## Ca1 In3 Sc2 (space group No. 123)
HSE06 results
remark: doubtful: it includes the strain energy of another functional's geometry
formation energy: -0.5 eV/atom

## Hf1 S4 Sr2 (space group No. 55)
r²SCAN results
formation energy: -2.2 eV/atom